RPBE//rev-vdW-DF2 gives H loss from cyclo[CH(CH₂CH₃)CH₂CH₂CH₂CH₂CH₂]* to the surface, giving cyclo[C(CH₂CH₃)CH₂CH₂CH₂CH₂CH₂]* + H*, on Ru(101̄1) an energy of the activated complex relative to the reactant in the gas phase of 1.70 eV.
optB88-vdW//rev-vdW-DF2 gives the reaction Mo(PhEt)2* → Mo(cyclo[C(CHCH3)CHCHCHCHCH])(PhEt)* + H* on Mo(110) precovered with 9.1 H per nm² (1.75 nm² cell, PhEt: ethylbenzene) (remark: the same calculation in rev-vdW-DF2 missed its lab check on clean surfaces' barriers; any barrier to entering the layer is left out) an energy of the activated complex relative to the reactant in the gas phase of -1.45 eV.
RPBE//rev-vdW-DF2 gives the decomposition of adsorbed Al(CH₃CH(CH₂)CH₃)2(Me-amd) to adsorbed Al(CH₃CH(CH₂)CH₃)(Me-amd) and CH₃CH(CH₂)CH₃ on the (110) surface of NiAl terminated by aluminum and nickel (Me-amd: N,N'-dimethylacetamidinate) an energy of the activated complex relative to the reactant in the gas phase of 0.99 eV.
r2SCAN+rVV10//rev-vdW-DF2 predicts that AlH₂F(a) → AlHF(a) + H(a) on the Rh(111) facet (remark: the same calculation in rev-vdW-DF2 missed its lab check; the slab's lower magnetic state isn't used) has an energy of the activated complex relative to the reactant in the gas phase of -4.07 eV.
optB88-vdW//rev-vdW-DF2 predicts that the reaction Ir(acac)3* → Ir(CH3C(O)CC(CH3)O)(acac)2* + H* on Ir(111) precovered with 5.0 O per nm² (1.61 nm² cell, acac: acetylacetonate) (remark: the same calculation in rev-vdW-DF2 missed its lab check on clean surfaces' barriers; any barrier to entering the layer is left out) has an energy of the activated complex relative to the reactant in the gas phase of -0.94 eV.